Computed values

2H-SiC [P6_3mc]
functional: PET-OMAD-S (machine-learned potential)
formation energy: -0.3 eV per atom
measured: SiC (phase not stated): formation enthalpy -65.3 kJ/mol (298 K, marked uncertain)

IrBr3 [C2/m]
functional: SevenNet-0+D3(BJ) (machine-learned potential)
formation energy: -0.5 eV per atom
measured: formation enthalpy -177.8 kJ/mol (298.15 K)